DFT results

V_O defect in the interface region of a-ZrO2 on a-Al2O3, in the amorphous Al2O3, 0.9 Å away from interface 1 by HISS (remark: one site in one model; a metastable level in HSE06; includes a wider rearrangement of the stack; the same calculation in HSE06 missed its lab check) -> (+1/0) charge transition level above the VBM of amorphous ZrO2 4.31 eV